DFT results

r²SCAN+U predicts that La₃SmCr₄O₁₂ (space group Pm, monoclinic) has a largest longitudinal piezoelectric strain coefficient of 1.0 pC/N, a largest longitudinal piezoelectric stress coefficient of 0.20 C/m², a largest transverse coefficient e31,f of a clamped film of 0.16 C/m², a hydrostatic piezoelectric coefficient of 0.1 pC/N and a largest piezoelectric shear coefficient of 1.2 pC/N.
DFT-r2SCAN predicts that Gd₅Y₃O₁₂ (space group I2₁2₁2₁, orthorhombic) has a largest longitudinal piezoelectric strain coefficient of 0.0 pC/N, a largest longitudinal piezoelectric stress coefficient of 0.00 C/m², a largest transverse coefficient e31,f of a clamped film of 0.00 C/m², a hydrostatic piezoelectric coefficient of 0.0 pC/N and a largest piezoelectric shear coefficient of 0.1 pC/N.
r²SCAN+U gives Ba₃Fe₂WO₉ (space group P6₃mc, hexagonal) a largest longitudinal piezoelectric strain coefficient of 5.5 pC/N, a largest longitudinal piezoelectric stress coefficient of 0.92 C/m², a largest transverse coefficient e31,f of a clamped film of 0.51 C/m², a hydrostatic piezoelectric coefficient of 5.3 pC/N, a least principal strain coefficient in a field along the polar axis of 1.4 pC/N and a largest piezoelectric shear coefficient of 11.3 pC/N.
r²SCAN+U gives Ni₂Co(PO₄)₂ (space group P2₁, monoclinic) a largest longitudinal piezoelectric strain coefficient of 0.5 pC/N, a largest longitudinal piezoelectric stress coefficient of 0.08 C/m², a largest transverse coefficient e31,f of a clamped film of 0.22 C/m², a hydrostatic piezoelectric coefficient of 0.2 pC/N, a least principal strain coefficient in a field along the polar axis of -0.76 pC/N and a largest piezoelectric shear coefficient of 2.1 pC/N.
r²SCAN+U predicts that KNa₂BaFeTi₃Si₄O₁₈ (space group P1, triclinic) has a largest longitudinal piezoelectric strain coefficient of 3.6 pC/N, a largest longitudinal piezoelectric stress coefficient of 0.35 C/m², a largest transverse coefficient e31,f of a clamped film of 0.37 C/m², a hydrostatic piezoelectric coefficient of 1.8 pC/N and a largest piezoelectric shear coefficient of 7.73 pC/N.
r²SCAN+U gives Na₄CoO₃ (space group Cc, monoclinic) a largest longitudinal piezoelectric strain coefficient of 14.21 pC/N, a largest longitudinal piezoelectric stress coefficient of 0.85 C/m², a largest transverse coefficient e31,f of a clamped film of 0.64 C/m², a hydrostatic piezoelectric coefficient of 6.4 pC/N and a largest piezoelectric shear coefficient of 16.5 pC/N.
r²SCAN+U gives KCaV₂F₉ (space group C222₁, orthorhombic) a largest longitudinal piezoelectric strain coefficient of 0.96 pC/N, a largest longitudinal piezoelectric stress coefficient of 0.03 C/m², a largest transverse coefficient e31,f of a clamped film of 0.12 C/m² and a hydrostatic piezoelectric coefficient of 0.0 pC/N.
DFT-r2SCAN predicts that MgMnTe₂ (space group P-4m2, tetragonal) has a largest longitudinal piezoelectric strain coefficient of 2.5 pC/N, a largest longitudinal piezoelectric stress coefficient of 0.09 C/m², a largest transverse coefficient e31,f of a clamped film of 0.09 C/m², a hydrostatic piezoelectric coefficient of 0.0 pC/N and a largest piezoelectric shear coefficient of 4.9 pC/N.
r²SCAN+U gives Li4FeSi2O7 (space group Cc) a largest longitudinal piezoelectric strain coefficient of 13.7 pC/N, a largest longitudinal piezoelectric stress coefficient of 1.19 C/m², a largest transverse coefficient e31,f of a clamped film of 1.07 C/m², a hydrostatic piezoelectric coefficient of 1.8 pC/N and a largest piezoelectric shear coefficient of 19.6 pC/N.
r²SCAN+U+rVV10 predicts that Li8Fe4O11 (space group P1) has a largest longitudinal piezoelectric strain coefficient of 4.56 pC/N, a largest longitudinal piezoelectric stress coefficient of 0.46 C/m², a largest transverse coefficient e31,f of a clamped film of 0.44 C/m², a hydrostatic piezoelectric coefficient of 2.3 pC/N and a largest piezoelectric shear coefficient of 7.3 pC/N.
r²SCAN+U predicts that LiNiCoF6 (space group P42nm) has a largest longitudinal piezoelectric strain coefficient of 0.8 pC/N, a largest longitudinal piezoelectric stress coefficient of 0.14 C/m², a largest transverse coefficient e31,f of a clamped film of 0.03 C/m², a hydrostatic piezoelectric coefficient of 0.9 pC/N, a least principal strain coefficient in a field along the polar axis of 0.0 pC/N and a largest piezoelectric shear coefficient of 0.6 pC/N.
r²SCAN+rVV10 gives defect chalcopyrite MnGa₂Se₄ a largest longitudinal piezoelectric strain coefficient of 1.7 pC/N, a largest longitudinal piezoelectric stress coefficient of 0.10 C/m², a largest transverse coefficient e31,f of a clamped film of 0.13 C/m², a hydrostatic piezoelectric coefficient of 0.0 pC/N and a largest piezoelectric shear coefficient of 5.0 pC/N.
r²SCAN+U predicts that Cs₃VF₈ (space group P6₃mc, hexagonal) has a largest longitudinal piezoelectric strain coefficient of 16.0 pC/N, a largest longitudinal piezoelectric stress coefficient of 0.40 C/m², a largest transverse coefficient e31,f of a clamped film of 0.10 C/m², a largest longitudinal piezoelectric voltage coefficient of 142.9 mV m/N, a largest harvesting figure e31,f²/ε of 0.1 GPa and a hydrostatic piezoelectric coefficient of 20.4 pC/N.
r²SCAN+U predicts that GaMoO₄ (space group I4₁md, tetragonal) has a largest longitudinal piezoelectric strain coefficient of 7.4 pC/N, a largest longitudinal piezoelectric stress coefficient of 2.25 C/m², a largest transverse coefficient e31,f of a clamped film of 0.84 C/m², a hydrostatic piezoelectric coefficient of 4.7 pC/N, a least principal strain coefficient in a field along the polar axis of -1.3 pC/N and a largest piezoelectric shear coefficient of 6.8 pC/N.
r²SCAN+U predicts that Na2CoGeO4 (space group Pmn21) has a largest longitudinal piezoelectric strain coefficient of 16.26 pC/N, a largest longitudinal piezoelectric stress coefficient of 0.90 C/m², a largest transverse coefficient e31,f of a clamped film of 1.06 C/m², a hydrostatic piezoelectric coefficient of 2.7 pC/N, a least principal strain coefficient in a field along the polar axis of -10.6 pC/N and a largest piezoelectric shear coefficient of 22.1 pC/N.
r²SCAN+U predicts that Ca4FeAl5Si6O24(OH)2 (space group Pm) has a largest longitudinal piezoelectric strain coefficient of 3.1 pC/N, a largest longitudinal piezoelectric stress coefficient of 0.31 C/m², a largest transverse coefficient e31,f of a clamped film of 0.39 C/m², a hydrostatic piezoelectric coefficient of 0.4 pC/N and a largest piezoelectric shear coefficient of 7.1 pC/N.
DFT-r2SCAN predicts that Sr₃VO₆ (space group Cmc2₁, orthorhombic) has a largest longitudinal piezoelectric strain coefficient of 3.5 pC/N, a largest longitudinal piezoelectric stress coefficient of 0.36 C/m², a largest transverse coefficient e31,f of a clamped film of 0.22 C/m², a hydrostatic piezoelectric coefficient of 4.5 pC/N, a least principal strain coefficient in a field along the polar axis of -0.43 pC/N and a largest piezoelectric shear coefficient of 4.6 pC/N.